Simulation summary

With RPBE ΔSCF on r2SCAN+rVV10 geometries, we obtain for a surface Mo atom (bonded to 10 Mo, and to N of the adsorbate; 0.2 Å above the adsorbate-free surface's top heavy atom) beside intact adsorbed HfCp(NMe2)3 on bare Mo(110) slab (surface coverage 0.89 nm⁻²) (remark: its lab check passed, but had no case like this; partly dissociated, with a bond stretched by over 18%) a Mo 3d5/2 binding energy (referenced to the Fermi level, calibrated to one measured line) of 227.76 eV and a Mo 3d5/2 core-level shift with respect to the substrate line of -0.14 eV.